Calculated properties

Task: estimate the HSE03 result for Rb2ScAlF4Cl4 (space group I4/mmm).
Answer: cell volume per atom 21.3 Å³/atom

Task: estimate the optB88-vdW result for a neutral Ga vacancy (site 2 of 3) in Ba2Zn3Ga4Sn (space group P-4m2) (30-atom cell, from the pure elements) (remark: doubtful: it includes the strain energy of another functional's geometry).
Answer: ΔEf 1.03 eV

Q: What does r2SCAN+D3(BJ)-ATM give for AgIn3As2Se2 (space group P-4m2)?
A: The calculated HOMO-LUMO gap is 0.065 eV.

Q: What does r2SCAN+D3(BJ) give for As substituting for S (As_S) (next to 1 Mo and 2 Re) in NbMo2ReS8 (space group Pmm2) (1-in-16 replacement)?
A: The DOS within ~0.4 eV of EF is 0.272 states/eV per atom.

Task: estimate the r2SCAN meta-GGA result for Ge substituting for Sb in ZrPd2Sb (space group P63/mmc) (1 in 8).
Answer: substitution energy 0.08 eV

Task: estimate the SCAN+rVV10 result for a neutral Ba-on-Mg antisite in Ba2Mg3Al (space group R-3m) (24-atom cell).
Answer: DOS within ~0.4 eV of EF 0.753 states/eV per atom

In experiments on AuCu3 (Pm-3m), the band gap is 0 eV (a metal, no gap).
Task: estimate the HSE06 hybrid DFT result for auricupride (AuCu3).
Answer: calculated VBM–CBM gap 0.00 eV

Task: estimate the HSE06 hybrid DFT result for K3CrH6 (space group Fm-3m).
Answer: largest single-site spin moment (m_max) 2.394 μ_B

Q: What does GAM give for Sr2RuGa6 (space group P-3)?
A: The DOS within ~0.4 eV of EF is 0.464 states/eV per atom.

Q: What does HSE06 hybrid DFT give for a neutral missing Se atom (V_Se) in Zr3Ti3CoSe2 (space group P31m) (calculated in a cell of 27 atoms)?
A: The DOS within ~0.4 eV of EF is 0.629 states/eV per atom.

Q: What does PBEsol+DMFT give for Ru7Ni3 (space group P-6m2)?
A: The max. long-lived d moment (PM state) is 0.382 μ_B and the maximum instantaneous local moment of a d shell is 1.577 μ_B.

Q: What does r2SCAN meta-GGA give for the (100) surface plane of Nb2S (space group P4/nmm) (film 6.7 angstroms in thickness)?
A: The avg. NN distance rNN is 2.516 Å, the slab thickness between the outermost nuclei is 5.152 Å and the minimum distance between any two atoms is 2.446 Å.